Calculated properties

| compound | symmetry | case | functional | remark | theoretical widest gap near the Fermi level [eV] | expt. |
|---|---|---|---|---|---|---|
| HfS₃ | P2₁/m | lead atom occupying a sulfur lattice site (site 2 of 3), on 1 of 24 sublattice sites | HSE06 | doubtful | 0.579 | undoped HfS3 (ZrSe3 type, P21/m): optical gap = 2.8 eV (optical absorption) |